First-principles data

| Crystal | Space group | Functional | Result |
|---|---|---|---|
| La2V2Ge3 | Ima2 | r2SCAN | density 6.03 g/cm³; energy above competing phases 247 meV/atom; cohesive energy 4.59 eV/atom; states at Fermi level 0.53 per eV per atom |
| BaIn2ZrSe6 | C2/c | r2SCAN | theoretical least direct gap 1.49 eV |